Crystal & Symmetry & Functional & Formation energy [eV per atom] \\
\hline
tetragonal CrTiN$_{2}$ & I4$_{1}$/amd, No. 141 & r2SCAN & -1.4 \\
Zn2In2RhVO9 & C2221 & HSE06 & -1.7 \\
orthorhombic PdGe & Cmcm, No. 63 & r2SCAN & -0.2 \\
PbCN2 & R-3m & optB86b-vdW & 0.1 \\
trigonal Ta$_{2}$V$_{4}$O$_{9}$ & P$\bar{3}$c1, No. 165 & r2SCANh & -2.8 \\
cubic TaOsZnAl & F$\bar{4}$3m, No. 216 & HSE06 & -0.4 \\
trigonal Hf$_{4}$CN$_{3}$ & P$\bar{3}$m1, No. 164 & r2SCAN & -1.6 \\
orthorhombic Y$_{2}$TaReB$_{8}$ & Pmc2$_{1}$, No. 26 & r2SCAN & -0.7 \\